Calculated properties

[r2SCAN meta-GGA] Pt2CuAl (P4/mmm), substitutional Mn impurity at the Pt site (MnPt), 1 in 16: lattice constant a = 3.950 Å, c-axis length = 3.532 Å, mean dopant-site bond length (CN = 12) = 2.702 Å, change in average atomic volume = 0.206 %
[r2SCAN meta-GGA] IrCoCuAl, (110) film, about 8 Å thick, with Ni for the outermost Al: workfunction = 4.79 eV
[DFT (PBEsol)] YbPd2Si(010) surface (Pnma), 10.3 Å film: γ_surf = 1.64 J/m²
[r2SCAN meta-GGA] YCuSi (P6_3/mmc), substitutional Ge impurity at the Si site (GeSi), 1 in 8: substitution energy E_sub = -0.09 eV
[HSE12s+SOC] WIr2Al (P4/mmm), (110) surface, 4.0 Å film: calculated band gap E_g = 0.00 eV
[HSE06 hybrid DFT] Pt3Ge2Si2(001) surface (C2/m), 5.0 Å film (remark: doubtful): electronic density of states near the Fermi level (within about 0.2 eV) = 0.462 states/eV per atom
[HSE06 hybrid DFT] V2CuGa(010) surface (P2_1/m), 9.4 Å film: electronic density of states near the Fermi level (within about 0.2 eV) = 0.416 states/eV per atom
[HSE06 hybrid DFT] Cu2ZrF8 (I422), (101) surface, 9.4 Å film: γ_surf = 0.42 J/m²
[r2SCAN meta-GGA] GeP (R-3m), sheet, 3 layers: ionisation energy = 5.13 eV
[HSEsol] Ba2SrFeO6(100) surface (I4/m), 11.8 Å film: net magnetization = 0.40 μ_B/atom
[HISS] Rb2CdSnTe4(100) surface (I-42m), 4.4 Å film (remark: doubtful: it includes the strain energy of another functional's geometry): γ_surf = 0.17 J/m²
[r²SCAN+rVV10+SOC] ZrSn3SSe7 (P1), neutral interstitial Sn (Sn_i), 24-atom cell, from the pure elements (remark: doubtful: it includes the strain energy of another functional's geometry): defect formation energy = -0.02 eV
[r2SCAN meta-GGA] Mg6CrNiO8 (P4/mmm), neutral Ni-on-Mg antisite (site 2 of 3), 32-atom cell: mean radial shift ⟨Δr⟩ of the defect's first neighbours (negative if inward) = 0.032 Å, maximum host-atom displacement Δr_max = 0.040 Å
[HSEsol] Ta5Ti3C8 (R3m): electronic density of states near the Fermi level (within about 0.4 eV) = 0.230 states/eV per atom
[DFT (PBEsol)] Cd2HgS2Se(010) surface (Imm2), 6.3 Å film: electron affinity χ = 4.35 eV
[r²SCAN+D3(BJ)] ScIn2Se4 (R-3m), sheet, 1 layer: electronic density of states near the Fermi level (within about 0.2 eV) = 0.508 states/eV per atom
[rVV10] TaGeTe4 (Cmc2_1): E_f = -0.12 eV per atom
[r2SCAN meta-GGA] RbLiZnSe2 (I-4m2): cell volume per atom = 24.4 Å³/atom
[DFT-LDA] Cr2Te2BrI (Pmm2): electronic density of states near the Fermi level (within about 0.2 eV) = 0.305 states/eV per atom, degree of spin polarisation around E_F = 75.32 %, largest on-site spin moment = 3.105 Bohr magnetons
[r2SCAN meta-GGA] ScGeSe (P4/nmm): lattice constant a = 3.694 Å, c-axis length = 8.626 Å
[OFR2] CoAl5 (I4/mcm): electronic density of states near the Fermi level (within about 0.4 eV) = 0.316 states/eV per atom
[r2SCAN meta-GGA] Y6PSe3S2 (C2/m), (010) surface, 11.8 Å film: γ_surf = 1.02 J/m²
[HSEsol] RuRh3 (Pm-3m), neutral Rh-site vacancy (VRh), 32-atom cell: electronic density of states near the Fermi level (within about 0.4 eV) = 0.938 states/eV per atom
[DFT (PBEsol)] PtPd6Cu (Fm-3m), neutral Cu-site vacancy (VCu), 32-atom cell: electronic density of states near the Fermi level (within about 0.4 eV) = 1.376 states/eV per atom
[BEEF-vdW] Zr2CoNiSb2(110) surface (I-42d), 4.3 Å film (remark: doubtful: it includes the strain energy of another functional's geometry): γ_surf = 1.43 J/m²
[HSE06 hybrid DFT] ordered Hf0.625Ti0.375C (P1), neutral C-site vacancy (VC) (site 7 of 8), 48-atom cell: electronic density of states near the Fermi level (within about 0.4 eV) = 0.128 states/eV per atom
[B1WC] H8CdC4N6S4 (P-1), neutral S-on-C antisite (2-fold site), 46-atom cell: calculated widest DOS gap near the Fermi level E_F = 3.077 eV, calculated highest occupied to lowest unoccupied eigenvalue gap = 3.077 eV
[r2SCAN meta-GGA] alpha-cristobalite SiO2, substitutional C impurity at the O site (CO), 6.25% C: total spin moment m_s of the cell = 2 Bohr magnetons, largest on-site spin moment = 1.048 Bohr magnetons
[SevenNet-0 (machine-learned potential)] AuCu3Sn4 (P-3m1), neutral Cu-on-Au antisite, 48-atom cell, from the pure elements: defect formation energy = 0.43 eV
[HSE06 hybrid DFT] MgCd3AsSe2I (P1): energy relative to the composition-weighted average of Cd4AsSe2I and Mg4AsSe2I in their I-4 forms = -4.109 meV per atom
[DFT (PBEsol)] NaLuSO (Fdd2) (remark: doubtful: the cell's symmetry or starting geometry may have kept it from a lower structure): energy relative to the composition-weighted average of NaLuO2 and NaLuS2 in their I41/amd forms = 188.6 meV per atom
[DFT (PBEsol)] Y2Sb (I4/mmm): second-order elastic constant C33 = 146.1 GPa, second-order elastic constant C44 = 37.67 GPa, polycrystalline Poisson's ratio ν (Hill average) = 0.253, longitudinal wave speed c_L in a polycrystal = 4.439 km s⁻¹, speed of sound (shear waves, polycrystal) = 2.553 km s⁻¹, elastic-constant Debye temperature T_D = 281.9 K